Calculated properties

According to r2SCAN, Ag3Cu3Ga2 (space group Pmmm) (on the lattice of Pd3Cu3Ga2) has a B0 of 183 GPa.